Simulation summary

1. α-cristobalite SiO2(101) slab bearing 4.9 single silanols (≡Si-OH) per square nanometer of surface, band of the symmetric Hf-N stretch of N bonded to two C and Hf (mixed with the rock of CH3 bonded to N; symmetric N-C stretch of CH3 bonded to N; one mode per cell) at the reacting site after the step Mg-O-H* + Hf(NMe2)4 → Mg-O-Hf(NMe2)3* + HNMe2 (earlier: MgCp2 binds at O-H and loses Cp as CpH, then H2O replaces the grafted group's Cp with OH, releasing CpH), 1.6 nm² cell: PBEsol (remark: the product may have lower forms) mean length of the stretching bonds 2.037 Å